Simulation summary

NaGaAs [C2/m] (-1% biaxial strain in the (001) plane) was studied in DFT (r2SCAN), where its volume equals 22.9 Å3/atom.
NaAg2ScCl6 [R-3] was studied in DFT (PBEsol), where its E_form equals -1.42 eV/atom.
Within r2SCAN+D3(BJ), Sc2AsPSe8 [P1] is found to have a modulus of rigidity (Hill average) of 17.93 GPa, a polycrystalline Young's modulus (Hill) of 45.53 GPa and a Poisson's ratio (Hill) of 0.269.
NiAs-type magnesium selenide (+1.5% biaxial strain in the (0001) plane) was studied in DFT (r2SCAN), where its lattice strain Δd/d0 of the (0001) planes equals -0.533 %.
AlNb2Mo3 [Cmmm] was studied in DFT (r2SCAN), where its lowest Γ-point phonon frequency excluding acoustic modes (imaginary reported as negative) equals 120.9 cm^-1.
SbPSSe2 [Cm] was studied in HSE06+D3(BJ), where its volume equals 22.9 Å3/atom.
Within BLYP, RbKAuAs [Ama2] (remark: doubtful) is found to have a hole effective mass (harmonic mean over directions) of 1.673 m_e.
Within DFT (PBEsol), Y4Zr3ScP4 [C2/m] is found to have a D(E) averaged from about 0.4 eV below to about 0.4 eV above EF of 0.875 states/eV per atom, a modulus of rigidity (Hill average) of 62.58 GPa, a polycrystalline Young's modulus (Hill) of 156.3 GPa, a Γ-point frequency of the computational cell's topmost phonon branch of 295.8 cm^-1, a mixing energy relative to YScP and YZrP in the I4/mmm structure of 6.873 meV per atom and a Poisson's ratio (Hill) of 0.249.
Within r2SCAN-L, MgAl [Pmmm] is found to have a D(E) averaged from about 0.4 eV below to about 0.4 eV above EF of 0.403 states/eV per atom.
Within DFT (r2SCAN), YPd2Al [P63/mmc] (at 12 GPa) (remark: without LO-TO splitting) is found to have a highest phonon wavenumber at q = 0 (without LO–TO splitting) of 330 cm^-1.
Ni2Al [Cmc21] (at 5 GPa) was studied in EAM (force field) (remark: without LO-TO splitting), where its highest phonon wavenumber at q = 0 (without LO–TO splitting) equals 401 cm^-1.
Within DFT (PBEsol), YBiO4 [I41/amd] is found to have a volume of 15.4 Å3/atom.